{"compound": "cubic AlSb", "space_group": "F-43m, No. 216", "system": "Cd substituting for Al at the Sb core of a 90° Shockley partial, Burgers vector 1/6⟨112⟩, line along ⟨110⟩, glide plane (111), core structure: glide set, with the double-period reconstruction, one defect per 17.5 Å of line", "method": "r2SCAN", "nearest-neighbour distance of Cd in the bulk, charge state -1 [angstrom]": 2.77, "Löwdin charge of Cd in the bulk, charge state -1 [e]": 1.20}